Task: estimate the SCAN+rVV10 result for SrScS2Cl [C2/m, #12].
Answer: theoretical Eg^dir 2.699 eV

Task: estimate the r²SCAN+D4 result for Zn2Si [Fm-3m].
Answer: formation energy per atom 0.11 eV per atom